When HCOOH on Si0.5Ge0.5(100)-(2×1):H, one H on every dimer atom (coverage 0.82 per nm², intact) is calculated with rev-vdW-DF2//r2SCAN+rVV10 (remark: not checked against measurements; one random arrangement of the alloy; at best metastable, as a reacted form is lower in r2SCAN+rVV10), the E_slab+ads − E_slab − E_ads,free is -0.29 eV.

We ran ωB97M-V//ωB97X-D3(BJ) on the SF5⁺ + Cl dissociation pathway of isolated SF5Cl⁺ (remark: not checked against measurements) and found that its ΔE of dissociation at 0 K is 0.27 eV.